DFT results

With rev-vdW-DF2, we obtain for an ordered monolayer of the thiol C6H6S (R-SH → RS* + H*, R = phenyl, H* on a surface anion) on WO3(001) (monoclinic, clean surface) (areal density 3.69 nm⁻², 2-molecule supercell) (remark: this kind of calculation missed its lab check; such tilts were far too large; protons moved, so the layer isn't quite the equation's product) a mean tilt of the tails from the surface normal of 41 degrees. Calculations on a C atom (in C3H7Cl2Si; bonded to 2 H and 2 C) of reacted Si(nPr)Cl3 (split into C3H7Cl2Si (on Ti) and Cl (on Ti)) on clean TiN(100) slab (adsorption density 0.86 nm⁻²) with RPBE ΔSCF on r2SCAN+rVV10 geometries (remark: not checked against measurements; other products may be lower; the hole is probably overscreened in this small cell; a charge-transfer final state, so the main line may lie higher) yield a core-level C 1s binding-energy shift (relative to C bonded to 2 H and 2 C in gaseous Si(nPr)Cl3, after adding the adsorbate-free surface's work function) of -2.58 eV.